Q: What does r2SCAN+rVV10 give for CdAl$_{2}$GeN$_{4}$ (Pmn2$_{1}$, #31)?
A: The formation energy is -0.90 eV/atom.

Q: What does r2SCAN give for MgHf$_{3}$B$_{8}$ (P6/mmm, #191)?
A: The formation energy is -0.85 eV/atom.

Q: What does r2SCAN give for Ag2Ni3Mn3FePd(AsO4)2(PO4)4 (C2)?
A: The formation energy is -1.72 eV/atom.

Task: estimate the HSE06 result for ordered Sc$_{0.125}$Al$_{0.875}$N (Cm, #8).
Answer: formation energy -1.50 eV/atom

Q: What does r2SCAN give for KAl8SnBi2Sb7 (R3m)?
A: The formation energy is -0.23 eV/atom.

Q: What does r2SCAN+rVV10 give for InOBr (indium oxybromide) (I4/m, #87)?
A: The formation energy is -1.42 eV/atom.

Q: What does r2SCAN give for Nd$_{2}$Zn$_{5}$Ge$_{3}$ (P4mm, #99)?
A: The formation energy is -0.49 eV/atom.

Task: estimate the r2SCAN result for YBi15O24 (Pm).
Answer: formation energy -1.42 eV/atom

Task: estimate the r2SCAN+U result for Sc$_{3}$VO$_{6}$ (R-3, #148).
Answer: formation energy -3.59 eV/atom

Task: estimate the r2SCAN+rVV10 result for BaHfSe$_{3}$ (Pnma, #62) (spin-unpolarized).
Answer: formation energy -1.94 eV/atom

Q: What does r2SCAN give for V$_{3}$SbO$_{10}$ (P1, #1)?
A: The formation energy is -2.18 eV/atom.

Q: What does r2SCAN give for MgMnSn (Pnma, #62)?
A: The formation energy is -0.12 eV/atom.

Task: estimate the r2SCAN result for Ca$_{3}$Ta$_{4}$N$_{8}$ (R-3m, #166).
Answer: formation energy -1.40 eV/atom

Task: estimate the optB86b-vdW result for La3Sb5Te12 (R3m).
Answer: formation energy -0.60 eV/atom

Task: estimate the r2SCANh result for TiPoO$_{4}$ (C2/c, #15).
Answer: formation energy -2.19 eV/atom

In experiments on BaCeO3 (Pnma), the formation enthalpy is -1686.5 kJ/mol, or -3.4959 eV/atom (298.15 K, calorimetry).
Task: estimate the r2SCAN result for orthorhombic barium cerate (Pnma, #62).
Answer: formation energy -3.43 eV/atom